Calculated properties

zhangpeishanite (BaFCl) by WC => theoretical E_g 5.24 eV
orthorhombic MgSiN2 (Pna2_1), Au on the Mg site (Au(Mg)), substitution level 1/8 by revTPSS (remark: doubtful: it includes the strain energy of another functional's geometry) => substitution energy 5.45 eV
PbCdS2 (R-3m), (11-20) facet, 8.0 Å thick film by PBE+D3 => γ_surf 0.58 J m-2
SrLaCuO4 (I4mm), neutral O vacancy (V(O)) (next to 1 Cu and 1 La), 35-atom supercell by r²SCAN+D4 => density of states N(E) averaged over approximately E_F ± 0.4 eV 0.241 states/eV per atom
Al4SiO8 (C2/m) by PBEsol => hole effective mass m_h* harmonically averaged over directions 5.091 m0, G_H 109.8 GPa, VRH-averaged elastic modulus E 276.7 GPa, ν_VRH 0.260, v_L (polycrystal) 9.812 km/s
SnGeSeTe (R3m), (11-20) facet, 4.2 Å thick film by MS2 => EA 3.95 eV
NaCl-type BaS, neutral S vacancy (V(S)), 32-atom supercell by MS2 (remark: doubtful: the moment doesn't fit the electron count, so bands are partly filled on this k-mesh) => theoretical largest energy gap near the Fermi level 1.738 eV, theoretical gap between the highest occupied and lowest unoccupied levels 0.000 eV; vs measured: undoped BaS (Fm-3m): band gap = 3.78 eV
naumannite (Ag2Se), (001) facet, 3.8 Å thick film by PET-MAD-S 1.6 (machine-learned potential) => γ_surf 0.35 J m-2
InGaAl3As5 (R3m), Si on the Al site (Si(Al)) (site 3 of 3), substitution level 1/12 by PET-OMAD-S (machine-learned potential) => substitution energy 1.08 eV
ordered GaSe0.5S0.5 (Cm), sheet, 4L by PBE+D3(BJ) => conduction-band effective mass 0.19 m0
TiTaGe2Si2 (C2), (100) facet, 6.4 Å thick film by rev-vdW-DF2 => work function 4.49 eV
GaAlAs2 (R3m), (11-20) surface, 10.0 Å film by r2SCAN => IP 5.38 eV
ordered Sn0.3125Ge0.6875 (P3m1), Bi on the Sn site (Bi(Sn)) (site 4 of 5), with 6.67% bismuth by PBEsol => lattice parameter a 4.208 Å, c-axis lattice parameter 27.73 Å, mean dopant-site bond length (CN = 4) 2.733 Å, relative change in volume per atom 0.779 %
Y4Hf3SnO14 (R-3m) by LDA => conduction-band effective mass 0.64 m0
MgCd2Te3 (P3m1), (11-20) facet, 4.7 Å thick film by LDA (remark: doubtful: it includes the strain energy of another functional's geometry) => γ_surf 0.35 J m-2
ordered In0.75Ga0.25Se (Pm), sheet, 1 monolayer by PBE+D3(BJ) => theoretical E_g 1.59 eV
Li2NbBiO6 (R-3), P on the O site (P(O)), with 16.7% phosphorus by PBE => net spin magnetisation per cell 1 Bohr magnetons, largest local spin magnetic moment μ_spin 0.325 Bohr magnetons
TaNbCN (P3m1) by LDA => density of states N(E) averaged over approximately E_F ± 0.4 eV 0.372 states/eV per atom
GeSi5C6 (P3m1), P on the C site (P(C)) (site 6 of 6), substitution level 1/24 by PBEsol0 (remark: doubtful) => net spin magnetisation per cell 0.500 Bohr magnetons, largest local spin magnetic moment μ_spin 0.008 Bohr magnetons
TiReSi (P31m), Ag on the Re site (Ag(Re)), substitution level 1/9 by PBEsol => substitution energy 1.77 eV
RbSbF6 (R-3) by SevenNet-l3i5+D3(BJ) (machine-learned potential) => mean atomic volume 16.5 Å³ per atom
Ta2WPtSi3Ge (Pm) by PET-OMat-S (machine-learned potential) (remark: doubtful: the cell and its end members may not have kept one structure) => mixing enthalpy with respect to Pm Ta2WPtSi4 and Pm Ta2WPtGe4 -14.37 meV per atom
ordered Ge0.4Si0.6 (C2/m), (100) facet, H-capped slab of thickness 17.1 Å by PBE => IP 4.57 eV
AlGa5Se3S3, sheet by r2SCAN (remark: doubtful) => IP 5.77 eV
RbKTiCl6 (F-43m), neutral interstitial Rb (Rb(i)), relative to the pure elements, supercell of 36 atoms by r2SCAN (remark: doubtful: it includes the strain energy of another functional's geometry) => formation enthalpy -0.97 eV
InN (F-43m), (110) surface, 5.4 Å film by PBE => theoretical E_g 0.60 eV; vs measured: bulk InN (zincblende, F-43m): band gap = 0.61 eV (direct)
TlBiSeTe (R3m) by PBE (remark: doubtful: it includes the strain energy of another functional's geometry) => ΔE_f -0.36 eV per atom
MgZn2Te3 (P3m1) by SevenNet-0 (machine-learned potential) => ΔE_f -0.63 eV per atom
MgS (P6_3mc) by r2SCAN => lattice parameter a 4.009 Å, c-axis lattice parameter 26.08 Å
InGaAsBi (R3m), (11-20) surface, 8.8 Å film by r²SCAN+D4 => EA 3.82 eV
MnBiSbTe4, sheet by PBEsol => largest local spin magnetic moment μ_spin 4.021 Bohr magnetons
Al6Sb5P (Cm) by MACE-MPA-0+D3(BJ) (machine-learned potential) => v_L (polycrystal) 4.931 km/s, polycrystalline shear wave velocity 2.579 km/s, Debye characteristic temperature from elastic data 285.8 K